DFT results

Pt₅PbP (P4/mmm), -1.2% biaxial strain in the (110) plane by SG4 => average DOS within approximately ±0.2 eV of the Fermi level 0.371 states/eV per atom, strain energy per atom 5.905 meV per atom, average in-plane stress (tensile positive) -4.917 GPa
TiNiGeSi (Pmn2₁) by DFT (PBEsol) => average DOS within approximately ±0.2 eV of the Fermi level 0.324 states/eV per atom
NiCo4Pd (P3m1), on the lattice of PtCo4Pd by OFR2 => average DOS within approximately ±0.2 eV of the Fermi level 0.886 states/eV per atom, spin polarisation in the vicinity of the Fermi level -63.03 %, maximum spin magnetic moment on a single atom 1.858 μ_B
Fe2CrCSn (P4/mmm) by hybrid DFT (HSE06) => average DOS within approximately ±0.2 eV of the Fermi level 0.261 states/eV per atom, spin polarisation in the vicinity of the Fermi level 16.29 %, maximum spin magnetic moment on a single atom 2.336 μ_B